DFT results

compound, space group, system, method, average distance from the Br site to its 4 nearest neighbors [Å]
HgZnBiBr, #156, at the lattice parameters of HgZnBiI, DFT-PBE, 3.114